ωB97M-V//r2SCAN+rVV10 run on a-SiO2, surface OH number density = 4.1 per nm², etch step (*O)3SiF + H(g) → (*O)2SiF• + *OH (H• breaking the Si-O back bond, from the O side), at a site where one Si atom starts bonded to F at 1.58, O at 1.60, O at 1.61, O at 1.63 Å, 1.45 nm² cell (remark: r2SCAN+rVV10 missed its lab check on barriers; one patch of a glass that a learned potential made; one site of one small amorphous model; semilocal DFT tends to lower or remove radicals' barriers; the reference surface relaxed to a lower form; the surface is metastable, as it has a lower form) finished: intrinsic activation energy (relative to the adsorbed reactant) = 1.64 eV, transition-state energy vs. reactants at infinite separation = 1.69 eV, E_b,rev = 1.80 eV, overall barrier height, max(E_j − E_i) for state j after state i = 1.69 eV
PBE0-D3(BJ)//ωB97X-D3(BJ) run on the gas-phase dissociative ionization e⁻ + Ru(CO)3(thf) → Ru(CO)3 + THF⁺ + 2 e⁻, thf: tetrahydrofuran (remark: not checked against measurements) finished: thermochemical onset at 0 K = 10.29 eV
transition-state theory on PBE0-D3(BJ) run on gas-phase reaction TeH(NiPr2) → TeH(NHiPr) + propene (remark: not checked against measurements) finished: base-10 logarithm of the high-pressure limiting rate constant (in s⁻¹) at 200 °C = -14.7, base-10 logarithm of the high-pressure limiting rate constant (in s⁻¹) at 300 °C = -9.7, base-10 logarithm of the high-pressure limiting rate constant (in s⁻¹) at 400 °C = -6.2
PBE0-D3(BJ) on r2SCAN+rVV10 geometries run on fluorosilicate glass (SiOF) with 7% F (modelled as Si36F8O68), reaction Si-O + HF → Si-F + H-O of one molecule with one Si-O bond, at one 1.63 Å bond picked for a low transition state, with the attacked Si bonded to 4 O, and the leaving O to 2 Si at an angle of 132° to the bond (remark: the glass is a bond-switching model) finished: calculated band gap E_g at Γ of the pristine host (no molecule present) = 8.47 eV, calculated zone-center band gap of the supercell with the intact molecule next to the reaction site = 8.45 eV, calculated cell bandgap at the Γ point after the reaction = 8.37 eV
RPBE on r2SCAN+rVV10 geometries run on one Mg atom on free-standing pristine monolayer 1T-HfSe2 (remark: not checked against measurements; may not be converged) finished: permeation barrier across the sheet, referenced to the landing site = 2.61 eV
RPBE ΔSCF on r2SCAN+rVV10 geometries run on bare Rh(111) surface, Cl atom (bonded to Si, and to Rh of the surface; one of 3 alike) of intact adsorbed SiCl4, coverage 1.01 per nm² (remark: not checked against measurements; at best metastable, as a reacted form is lower) finished: Cl 2p3/2 BE shift (after adding the work function of the surface without adsorbates, reference: Cl attached to Si in SiCl4 vapor) = -1.27 eV
B2GP-PLYP-D3(BJ)//ωB97X-D3(BJ) run on gas-phase ion-pair formation e⁻ + As(tBu)Cl2 → As(tBu)Cl⁺ + Cl⁻ + e⁻ (remark: not checked against measurements) finished: thermochemical onset at 0 K = 7.64 eV
DD-PBE0 on HSE06 geometries run on diamond cubic Si, Cu(Si) center, charge -2, spin 1/2, about Cs symmetry, nucleus: Si with 4 Si at 2.36 Å, 7.54 Å from the atom with the most spin, mean of 2 alike (remark: the isotropic part lacks core polarization) finished: A_iso(²⁹Si) = -17.1 MHz, axial spin-dipolar term b of the ²⁹Si A-tensor (A∥ = a_iso + 2b) = -2.42 MHz
B2GP-PLYP-D3(BJ)//ωB97X-D3(BJ) run on gaseous GaF2, name: gallium difluoride (remark: not checked against measurements) finished: vertical ionization energy = 10.46 eV, adiabatic ionisation energy = 9.23 eV, EA_v = 2.40 eV, adiabatic electron affinity = 2.84 eV, E(neutral) − E(anion) at the anion's equilibrium geometry = 3.27 eV
harmonic transition-state theory on optB88-vdW//rev-vdW-DF2 run on reaction Mo(cyclo[CCHCHCHCH])* → Mo* + cyclo[CCHCHCHCH]* on Si-terminated tetragonal MoSi2(112) (remark: the same calculation in rev-vdW-DF2 missed its lab check on barriers) finished: log10 of the forward rate coefficient in s⁻¹ at 200 °C = -16.5, log10 of the forward rate coefficient in s⁻¹ at 300 °C = -11.1, log10 of the forward rate coefficient in s⁻¹ at 400 °C = -7.3, 300 °C reverse rate constant per site at unit coverages, log10(k/s⁻¹) = 6.3
HSE06 on r2SCAN geometries run on amorphous In-Ga-Zn oxide (In:Ga:Zn = 2:1:1), O atom (bonded to 2 In and 2 Zn at 1.91 to 2.28 Å), defect-free, quenched sample 1 (remark: such values missed their lab check; a learned potential made the glass; the sign means little, as η is near 1) finished: ¹⁷O QCC (C_Q) = -2.28 MHz
PBEsol run on wz-GaN:Li,Si with 12.5% Li and 25% Si as percentages of all cation sites, stress-free, one quasi-random Ga30Si12Li6N48 cell (remark: not checked against measurements) finished: longitudinal bulk acoustic wave velocity along the c axis, open circuit = 8.40 km/s
PBE0-D3(BJ)//ωB97X-D3(BJ) run on gas-phase dissociative ionization e⁻ + Mo(iPrCp)2H2 → Mo(iPrCp)H2 + iPrCp⁺ (rearranged) + 2 e⁻ (remark: not checked against measurements) finished: thermochemical onset at 0 K = 11.90 eV
harmonic transition-state theory on rev-vdW-DF2 run on surface reaction cyclo[CH(SiH)CHCHCHCH](ads) → cyclo[CH(Si)CHCHCHCH](ads) + H(ads) on CoSi(100) with mixed Co/Si termination (remark: this method missed its lab check on barriers) finished: log10 of the forward rate coefficient in s⁻¹ at 200 °C = 10.2, log10 of the forward rate coefficient in s⁻¹ at 300 °C = 10.8, log10 of the forward rate coefficient in s⁻¹ at 400 °C = 11.2
PBEsol ΔSCF on r2SCAN+rVV10 geometries run on bare Ir(111) surface, Sn atom (in C6H18N3Sn; bonded to 3 N, and to Ir of the surface) of reacted Sn(NMe2)4 (split into C6H18N3Sn (on Ir) and C2H6N (on Ir)), coverage 0.98 per nm² (remark: not checked against measurements; other products may be lower) finished: core-level Sn 3d5/2 binding-energy shift (relative to Sn bonded to 4 N in gaseous Sn(NMe2)4, after adding the adsorbate-free surface's work function) = -0.05 eV
r2SCAN-D4//ωB97X-D3(BJ) run on gas-phase dissociative attachment (e + ZrCl(NH2)2 → NH2⁻ + ZrCl(NH2)) (remark: not checked against measurements; a ground state's spin is unsure) finished: thermochemical onset at 0 K = 3.88 eV
ωB97X-D3(BJ) run on reactant complex of the gas-phase protolysis Ni(acac)2 + N2H4 → Ni(NH2NH)(acac) + Hacac, triplet; Hacac: acetylacetone (enol), acac: acetylacetonate (remark: a ground state's spin is unsure) finished: S − ΣS(free reactants) at 298 K, 1 bar = -159.3 J/(mol K)
DD-PBE0 run on an O vacancy in amorphous InGaZnO4 of low density (5.53 g/cm³), 168-atom sample no. 3, Fermi level at the conduction band minimum, against ½O2 (remark: a learned potential made the glass; not checked against measurements) finished: lowest defect formation energy over all sites, charge state +2 = 3.49 eV, lowest defect formation energy over all sites, charge state 0 = 2.62 eV
r2SCAN+rVV10//rev-vdW-DF2 run on atomic O adsorbed on Ru(0001) precovered with 5.9 N per nm², 1.02 nm² cell (remark: the same calculation in rev-vdW-DF2 missed its lab check on clean surfaces) finished: E_form using H2O gas and H2 gas as references = 0.15 eV, ΔΔE_ads vs. clean surface (positive = weaker binding) = 0.87 eV
RPBE//rev-vdW-DF2 run on SiBr2N(CH3)2(a) → SiBrN(CH3)2(a) + Br(a) on the Si-terminated (112) face of the tetragonal polymorph of WSi2 finished: transition-state energy relative to the adsorbed reactant = 0.09 eV
optB88-vdW//rev-vdW-DF2 run on CH2CH2OH on the (110) surface of molybdenum precovered with 5.3 bromine atoms per nm², 1.12 nm² cell (remark: the same calculation in rev-vdW-DF2 missed its lab check on clean surfaces; the layer rearranges into a higher form than its reference, and a lower one may exist) finished: formation energy (gas-phase references: CH4, H2O, H2) = 1.43 eV, ΔΔE_ads vs. clean surface (positive = weaker binding) = 0.54 eV
HSE06+rVV10 on r2SCAN+rVV10 geometries run on isolated Y atom on defective free-standing ML 1T-PtSe2 (one V_Se, upper Se sublayer) (remark: the same calculation in r2SCAN+rVV10 missed its lab check) finished: E_TS (through-sheet penetration, free atom = 0) = -5.22 eV, ΔE_TS for passing through the sheet (ref. adatom on pristine sheet) = -0.47 eV
r2SCAN+rVV10 run on a free-standing (110) film of 8 cation layers cut from monoclinic (P21/c) HfO2, with 2 × (O replaced by 2 F) on each face per 38 Å² cell (remark: not checked against measurements) finished: average bond length in cation layer 1 from the surface (averaged over both surfaces) = 2.046 Å, average bond length in cation layer 2 from the surface (averaged over both surfaces) = 2.116 Å, average bond length in cation layer 3 from the surface (averaged over both surfaces) = 2.128 Å, average bond length in cation layer 4 from the surface (averaged over both surfaces) = 2.127 Å
RPBE//r2SCAN+rVV10 run on clean TiN(100) surface, reaction EtOH → C2H5O* + H* (by C-H scission, with the H going to the surface's N; EtOH = ethanol), 1.16 nm² cell (remark: not checked against measurements) finished: energy change of reaction from isolated reactants to adsorbed products = 1.33 eV
rev-vdW-DF2//r2SCAN+rVV10 run on WF6 adsorbed on fluorinated bixbyite Y2O3(111) with 3.1 bridging F per nm², coverage 0.52 per nm², intact (remark: not checked against measurements) finished: ΔE_ads (negative means binding) = -2.24 eV
ωB97M-V without VV10//ωB97X-D3(BJ) run on gaseous GaEt2Cl, name: chlorodiethylgallium finished: permanent dipole moment = 2.87 D
B2GP-PLYP-D3(BJ)//ωB97X-D3(BJ) run on gaseous GeHI, name: iodogermylene (remark: not checked against measurements; probably a little low, as the bonds to iodine come out too short) finished: EA_v = 1.29 eV, E(neutral) − E(anion) at the anion's equilibrium geometry = 1.55 eV
RPBE run on Si substituting for Co at the coincidence interface of B20 CoSi(001) with Ta-terminated WC-type TaN(0001), one antisite atom per 1.54 nm², matched at 8:21 surface cells, rotated by 0°, TaN strained by -0.5% and -1.5% (remark: the same calculation in r2SCAN missed its lab check; an idealized interface, with no sites tried inside the TaN; the interface was relaxed in a higher electronic state; the host has moments that may be an artifact; the conductor would break within itself first) finished: work-of-separation change per antisite atom, Rice–Wang, TaN fracture surface (embrittling if negative) = -0.85 eV
LAK + Boltzmann transport with a constant mean free path run on ScAuAl intermetallic (P-62c), r2SCAN structure (remark: the same calculation in r2SCAN missed its lab check; so anisotropic that a polycrystal's value can lie far from the mean) finished: ordinary R_H (B ∥ a, B → 0, 295 K) = 4.72 ×10⁻¹⁰ m³/C, low-field ordinary Hall coefficient R_H at 295 K for B ∥ c = 25.3 ×10⁻¹⁰ m³/C, orientationally averaged weak-field ordinary Hall coefficient at 295 K = 11.6 ×10⁻¹⁰ m³/C
HSE06 on r2SCAN+rVV10 geometries run on Lu-doped wurtzite AlN with Lu on 8.33% of cation sites, (0001) film at +3% biaxial strain, one quasi-random Al44Lu4N48 cell, uniform polarization reversal through the layered hexagonal structure finished: calculated energy band gap (at the transition state) = 4.2 eV
ωB97M-V/SMD//B3LYP-D4 run on fourth transition state in the aqueous cleavage of the Si-N bond of Si(NH2)2F-NHSiH3 (a cluster model of silicon nitride) by HF2⁻, 4 further explicit waters, etchant at 1 mol/L, associative path; at this point: H transfer finished: Wiberg bond order (WBO) of the silicon–nitrogen bond to the leaving group = 0.52, charge of the central Si in Knizia's intrinsic atomic orbital scheme = 1.85 e, IAO charge on the leaving N = -1.03 e
transition-state theory on optB88-vdW//r2SCAN+rVV10 run on hydroxylated monoclinic ZrO2(-111), with 4.5 bridging OH per nm², HfI4 adsorbed, 1.33 nm² cell (remark: not checked against measurements; includes a rearrangement of the surface) finished: Arrhenius desorption activation energy of the intact molecule at 250 °C = 2.85 eV, lg(k_des/s⁻¹), molecular desorption, T = 150 °C = -16.2, lg(k_des/s⁻¹), molecular desorption, T = 250 °C = -9.6, lg(k_des/s⁻¹), molecular desorption, T = 350 °C = -5.3, lg(k_des/s⁻¹), molecular desorption, T = 450 °C = -2.1